{"formula": "bare Ir(111)", "case": "ordered monolayer of the phosphonic acid C18H39O3P (R-PO(OH)2 → RPO3* + H2, R = octadecyl), 4.49 molecules per nm², 2 per cell", "xc": "r2SCAN+rVV10 on rev-vdW-DF2 geometries", "remark": "not checked against measurements", "work function of the surface without the monolayer [eV]": 5.64}